DFT results

Crystal & Space group & System & Theory & Remark & Result \\
\hline
Si2N2O-covered Si(001) & - & Si atom (bonded to 1 F at 1.57 Å, 1 O at 1.66 Å and 2 N at 1.69 to 1.74 Å; bonded to the added F; 3.4 Å into the amorphous Si2N2O from the interface) at a Si dangling bond (backed by two N and one O) with added F (charge 0; 3.2 Å into the amorphous Si2N2O from the interface) in a stack & r2SCAN ΔSCF on HSE06 geometries & atoms' shifts narrowly missed their lab check; one small model of the interface; the frozen core made Si's shifts 12% too large in test molecules & core-level Si 2p binding-energy shift (relative to the same atom without the defect) 1.13 eV \\
O-doped 4H-SiC (P6₃mc, 3.0×10²¹ cm⁻³, 6.25% of C sites substituted) & - & q = 0 dopants repeated periodically, hexagonal site bonded to 4 Si, r2SCAN lattice constants of the undoped host, Cₛ site symmetry, spin-orbit omitted & r2SCAN & not checked against measurements; the structure may be peculiar to so small a cell; another form is close in energy, and other methods may prefer it & calculated mean energy of the impurity band in the gap (above the valence band edge) 1.31 eV; calculated bottom of the impurity band in the gap (above the valence band edge) 0.28 eV; calculated top of the impurity band in the gap (above the valence band edge) 1.81 eV; filling of the impurity band in the gap 100 %; share on O of the impurity band in the gap 6 %; share on O's neighbors of the impurity band in the gap 44 % \\
Si2H6* + Br* → SiH3SiH2* + HBr* on Si-terminated TaSi2(10-12) with a Br precoverage of 7.9 per nm² & - & cell cross-section 1.53 nm^2 & harmonic transition-state theory on rev-vdW-DF2 & this method missed its lab check on clean surfaces' barriers; the surface itself rearranges; an adsorbed state may be short-lived; the layer has a lower arrangement that the search missed; the barrier may be too high, as the path starts above the reactants' lowest state; the layer rearranges into a higher form than its reference, and a lower one may exist; may include a further rebuilding of the surface & log10 of the backward rate constant in s⁻¹ (300 °C, per site at unit coverages) 2.6 \\
reaction RhCp(CO)2* + O* → Rh(CO)2* + cyclo[CH(O)CHCHCHCH]* on Rh(211) precovered with 7.9 O per nm² & - & cell cross-section 1.78 nm^2 & rev-vdW-DF2 & this method missed its lab check on clean surfaces' barriers; the layer rearranges into a higher form than its reference, and a lower one may exist; an adsorbate's ring lies on the surface, and has nearly left its metal & activation barrier from the separately adsorbed reactants 1.41 eV \\
clean Ir(111) single-crystal surface & - & ordered monolayer of the sulfonic acid C8H18O3S (R-SO3H → RSO3* + ½ H2, R = octyl) & r2SCAN+rVV10 on rev-vdW-DF2 geometries & not checked against measurements; a thicker slab probably binds a little more strongly; a small difference, which magnifies errors & reaction energy per added molecule (on going from 3.93 to 4.49 per nm², negative if favourable) -1.9 eV; reaction energy per added molecule (on going from 4.49 to 5.24 per nm², negative if favourable) -1.3 eV \\
wurtzite GaN & P6_3mc & Sc dopant on a Ga site complexed with an interstitial Be atom, Cs geometry, charge q = +2 & HSE06 at r2SCAN's lattice & - & mean distance from Be to 3 N neighbours (for the defect's Be) 1.660 Å \\
one Sc atom on a perfect InSe monolayer without a substrate & - & - & r2SCAN+rVV10 & this method missed its lab check; a lower state that displaces an atom of the sheet isn't counted & binding energy (at its deepest site, against the free atom, positive if bound) 3.18 eV; energy relative to bulk Sc (at its deepest site) 1.02 eV \\
reaction TiCpCl3(g) + 1/2 H2(g) + 7/2 SiH4(g) → TiSi2(s) + 3/2 SiCl2(g) + 5 CH4(g) & - & - & r2SCAN+rVV10//rev-vdW-DF2 & this method missed its lab check, putting depositions too far uphill & electronic reaction energy -3.47 eV; reaction free energy with each gas at 1 bar (200 °C) -3.62 eV; reaction free energy with each gas at 1 bar (300 °C) -3.82 eV; reaction free energy with each gas at 1 bar (400 °C) -4.02 eV \\
reaction Ni(iPr-dad)2* → Ni(CH3CH(CH3)NCHCHNC(CH3)CH3)(iPr-dad)* + H* on Al/Ni-terminated NiAl(110) precovered with 8.5 H per nm² & - & 1.64 nm² cell, iPr-dad: 1,4-diisopropyl-1,4-diazabutadiene & r2SCAN+rVV10//rev-vdW-DF2 & the same calculation in rev-vdW-DF2 missed its lab check on clean surfaces' barriers & activation barrier from the adsorbed reactant 0.53 eV; energy of the transition state less that on the clean surface, both relative to the gas 0.47 eV \\
ferroelectric orthorhombic HfO2 & - & La dopant on a Hf site complexed with an interstitial H atom, charge +1, spin 1/2, about C1 symmetry, nucleus: Hf with 7 O at 2.02 to 2.24 Å, 2.11 Å from the atom with the most spin & DD-PBE0 on HSE06 geometries & a lower, rearranged state exists; the electron may be partly the host's own; the isotropic part lacks core polarization & isotropic ¹⁷⁷Hf hyperfine coupling a -24.1 MHz; axial ¹⁷⁷Hf hyperfine coupling b (A∥ = a + 2b) -0.91 MHz \\
reaction Ti(CH3)Cl3* → Ti(CH3)Cl2* + Cl* on Al-terminated Al3Ti(110) precovered with 3.6 CH3CH(CH2)CH3 per nm² & - & cell cross-section 1.4 nm^2 & harmonic transition-state theory on rev-vdW-DF2 & this method missed its lab check on clean surfaces' barriers; the barrier may be too high, as the path starts above the reactants' lowest state; DFT didn't follow the whole path; may be too fast, as any rise to the separated fragments isn't counted & log10 of the forward rate constant in s⁻¹ (200 °C) 0.5; log10 of the forward rate constant in s⁻¹ (300 °C) 2.4; log10 of the forward rate constant in s⁻¹ (400 °C) 3.8; log10 of the reaction probability per collision from the gas (300 °C, if the layer doesn't block it) -9.4 \\
indium zinc oxide (amorphous, 5 In per 1 Zn) & - & Zn atom (bonded to 4 O; 3.32 Å from the defect) at an O vacancy holding one H (charge +1; as H on metal; the missing O was bonded to 3 In and 1 Zn; nearest metals In at 2.1 Å, In at 2.2 Å, In at 2.6 Å, Zn at 3.3 Å and In at 3.4 Å) & LAK on r2SCAN geometries & such values missed their lab check; a learned potential made the glass & quadrupole coupling C_Q of ⁶⁷Zn 37.2 MHz \\
wurtzite AlN & P63mc & Ag on Al's site, charge 0, spin 1, about C1 symmetry, nucleus: Al with 4 N at 1.87 to 1.89 Å, 1.87 Å from the atom with the most spin, the higher in axial coupling's size of 2 such & HSE06 & - & quadrupole coupling eQVzz/h of ²⁷Al -2.75 MHz; field-gradient asymmetry η 0.45; net spin on the atom (in its Voronoi cell) 0.002 electrons; net s spin on the atom (in its PAW sphere) -0.002 electrons; net p spin on the atom (in its PAW sphere) -0.003 electrons; net d spin on the atom (in its PAW sphere) 0.004 electrons \\
intermediate in the aqueous cleavage of the Si-O bond of Si(OSiH3)(OH)2-OH (a cluster model of SiO2) by OH⁻ & - & 3 further explicit waters, etchant at 1 mol/L, associative path; at this point: adduct & B3LYP-D4/C-PCM & - & Si-O distance (bond to the leaving group) 1.691 Å \\
normally bonded Si-Si pair close to the interface in SiO2-on-Si(001) model 3 & - & 1.6 Å into the Si from interface 1, total charge 0, reaction: Si-Si + H2S → Si-SH + H-Si & r2SCAN & one path at one site in one model; an end point may not be fully relaxed; more than one step, with one saddle converged; not checked against measurements & forward barrier 2.05 eV \\
cubic Y2O3 & Ia-3 & Zr on Y's site next to interstitial O, charge -1, C1 symmetry, local vibrational mode: the highest of 3, mainly a stretch of Zr-O & HSE06 at r2SCAN's lattice & its lab check passed, but had no case like this & harmonic wavenumber 682 cm-1 \\